Simulation summary

According to r2SCAN+U, Na2MnGaF7 [P3121] has a Curie Weiss temperature of -20 K. At the r2SCAN+U level, MgFeSi₂O₆ [C2/c] shows an elastic constant (C44) of 68.9 GPa, an elastic constant (C55) of 60.8 GPa, an elastic constant (C66) of 34.6 GPa, an elastic constant (C15) of 24.4 GPa, an elastic constant (C25) of 5.8 GPa and an elastic constant (C35) of 2.7 GPa.